According to HSE06 ΔSCF on r2SCAN geometries, a defect pair of calcium substituting for hafnium and sulfur substituting for oxygen in baddeleyite-type hafnium oxide (charge 0, on the O site with 3 Hf at 2.04 to 2.14 Å, atom: Ca with 6 O at 2.15 to 2.38 Å and 1 S at 2.67 Å, part of the defect) (remark: such values missed their lab check, which had only other elements) has a Ca 2p core-level shift with respect to Ca_Hf in the -2 charge state of 0.80 eV.